DFT results

According to a collision-limit estimate on CCSD(T)//PBE0-D3(BJ), the gas-phase reaction GeMe3(acac) → GeMe3 + acac (acac: acetylacetonato) (remark: not checked against measurements) has an upper-limit estimate of log10(k$_{∞}$ / s⁻¹) at T = 200 °C of -16.2, an upper-limit estimate of log10(k$_{∞}$ / s⁻¹) at T = 300 °C of -9.9 and an upper-limit estimate of log10(k$_{∞}$ / s⁻¹) at T = 400 °C of -5.4.

At the a collision-limit estimate on CCSD(T)//PBE0-D3(BJ) level, the gas-phase reaction PH2(OH) → PH2 + OH (remark: not checked against measurements) shows an upper-limit estimate of log10(k$_{∞}$ / s⁻¹) at T = 200 °C of -22.9, an upper-limit estimate of log10(k$_{∞}$ / s⁻¹) at T = 300 °C of -15.8 and an upper-limit estimate of log10(k$_{∞}$ / s⁻¹) at T = 400 °C of -10.8.

At the a collision-limit estimate on PBE0-D3(BJ) level, the gas-phase reaction Rh(tfac)3 → Rh(tfac)2 + tfac (tfac: trifluoroacetylacetonato) (remark: not checked against measurements) shows an upper-limit estimate of log10(k$_{∞}$ / s⁻¹) at T = 200 °C of -9.3, an upper-limit estimate of log10(k$_{∞}$ / s⁻¹) at T = 300 °C of -3.8 and an upper-limit estimate of log10(k$_{∞}$ / s⁻¹) at T = 400 °C of 0.1.

At the a collision-limit estimate on PBE0-D3(BJ) level, the gas-phase reaction AlMe2F → AlMeF + Me (remark: not checked against measurements) shows an upper-limit estimate of log10(k$_{∞}$ / s⁻¹) at T = 200 °C of -19.3, an upper-limit estimate of log10(k$_{∞}$ / s⁻¹) at T = 300 °C of -12.8 and an upper-limit estimate of log10(k$_{∞}$ / s⁻¹) at T = 400 °C of -8.3.

At the a collision-limit estimate on PBE0-D3(BJ) level, the gas-phase reaction GaH2(iPr) → GaH2 + iPr (remark: not checked against measurements) shows an upper-limit estimate of log10(k$_{∞}$ / s⁻¹) at T = 200 °C of -10.3, an upper-limit estimate of log10(k$_{∞}$ / s⁻¹) at T = 300 °C of -5.3 and an upper-limit estimate of log10(k$_{∞}$ / s⁻¹) at T = 400 °C of -1.8.

According to a collision-limit estimate on r2SCAN-D4//PBE0-D3(BJ), the gas-phase reaction InF3(OH2) → InF3 + H2O (remark: not checked against measurements) has an upper-limit estimate of log10(k$_{∞}$ / s⁻¹) at T = 200 °C of 5.6, an upper-limit estimate of log10(k$_{∞}$ / s⁻¹) at T = 300 °C of 7.4 and an upper-limit estimate of log10(k$_{∞}$ / s⁻¹) at T = 400 °C of 8.7.

At the a collision-limit estimate on CCSD(T)//PBE0-D3(BJ) level, the gas-phase reaction Sr(NMe2)2 → Sr(NMe2) + NMe2 (remark: not checked against measurements) shows an upper-limit estimate of log10(k$_{∞}$ / s⁻¹) at T = 200 °C of -8.7, an upper-limit estimate of log10(k$_{∞}$ / s⁻¹) at T = 300 °C of -3.9 and an upper-limit estimate of log10(k$_{∞}$ / s⁻¹) at T = 400 °C of -0.5.

At the a collision-limit estimate on ωB97M(2)//PBE0-D3(BJ) level, the gas-phase reaction TaF4(OEt) → TaF4 + OEt (remark: not checked against measurements) shows an upper-limit estimate of log10(k$_{∞}$ / s⁻¹) at T = 200 °C of -30.3, an upper-limit estimate of log10(k$_{∞}$ / s⁻¹) at T = 300 °C of -21.6 and an upper-limit estimate of log10(k$_{∞}$ / s⁻¹) at T = 400 °C of -15.5.

At the a collision-limit estimate on ωB97M-V//PBE0-D3(BJ) level, the gas-phase reaction Rh(allyl)(chd) → Rh(allyl) + chd (chd: 1,3-cyclohexadiene) (remark: not checked against measurements) shows an upper-limit estimate of log10(k$_{∞}$ / s⁻¹) at T = 200 °C of -5.6, an upper-limit estimate of log10(k$_{∞}$ / s⁻¹) at T = 300 °C of -1.2 and an upper-limit estimate of log10(k$_{∞}$ / s⁻¹) at T = 400 °C of 1.8.

According to a collision-limit estimate on CCSD(T)//PBE0-D3(BJ), the gas-phase reaction Zr(NMe2)3(OH) → Zr(NMe2)3 + OH (remark: not checked against measurements) has an upper-limit estimate of log10(k$_{∞}$ / s⁻¹) at T = 200 °C of -41.9, an upper-limit estimate of log10(k$_{∞}$ / s⁻¹) at T = 300 °C of -31.7 and an upper-limit estimate of log10(k$_{∞}$ / s⁻¹) at T = 400 °C of -24.6.

According to a collision-limit estimate on CCSD(T)//PBE0-D3(BJ), the gas-phase reaction Sc(NMe2)3 → Sc(NMe2)2 + NMe2 (remark: not checked against measurements) has an upper-limit estimate of log10(k$_{∞}$ / s⁻¹) at T = 200 °C of -21.5, an upper-limit estimate of log10(k$_{∞}$ / s⁻¹) at T = 300 °C of -14.3 and an upper-limit estimate of log10(k$_{∞}$ / s⁻¹) at T = 400 °C of -9.2.

At the a collision-limit estimate on r2SCAN-D4//PBE0-D3(BJ) level, the gas-phase reaction BCl2(Me-amd) → BCl2 + Me-amd (Me-amd: N,N'-dimethylacetamidinato) (remark: not checked against measurements) shows an upper-limit estimate of log10(k$_{∞}$ / s⁻¹) at T = 200 °C of -33.1, an upper-limit estimate of log10(k$_{∞}$ / s⁻¹) at T = 300 °C of -23.9 and an upper-limit estimate of log10(k$_{∞}$ / s⁻¹) at T = 400 °C of -17.4.

At the a collision-limit estimate on ωB97M-V//PBE0-D3(BJ) level, the gas-phase reaction WCp2H2 → WCpH2 + Cp (remark: not checked against measurements; unsure, as CCSD(T) disagrees; a ground state's spin is unsure) shows an upper-limit estimate of log10(k$_{∞}$ / s⁻¹) at T = 200 °C of -34.6, an upper-limit estimate of log10(k$_{∞}$ / s⁻¹) at T = 300 °C of -24.7 and an upper-limit estimate of log10(k$_{∞}$ / s⁻¹) at T = 400 °C of -17.7.

According to a collision-limit estimate on CCSD(T)//PBE0-D3(BJ), the gas-phase reaction Ta(NEt)(OEt)3 → Ta(NEt)(OEt)2 + OEt (remark: not checked against measurements) has an upper-limit estimate of log10(k$_{∞}$ / s⁻¹) at T = 200 °C of -32.2, an upper-limit estimate of log10(k$_{∞}$ / s⁻¹) at T = 300 °C of -22.9 and an upper-limit estimate of log10(k$_{∞}$ / s⁻¹) at T = 400 °C of -16.4.

According to a collision-limit estimate on CCSD(T)//PBE0-D3(BJ), the gas-phase reaction Zr(OMe)4(PMe3) → Zr(OMe)4 + PMe3 (remark: not checked against measurements) has an upper-limit estimate of log10(k$_{∞}$ / s⁻¹) at T = 200 °C of 12.4.

At the a collision-limit estimate on r2SCAN-D4//PBE0-D3(BJ) level, the gas-phase reaction Si(NMe2)2 → Si(NMe2) + NMe2 (remark: not checked against measurements) shows an upper-limit estimate of log10(k$_{∞}$ / s⁻¹) at T = 200 °C of -15.5, an upper-limit estimate of log10(k$_{∞}$ / s⁻¹) at T = 300 °C of -9.4 and an upper-limit estimate of log10(k$_{∞}$ / s⁻¹) at T = 400 °C of -5.2.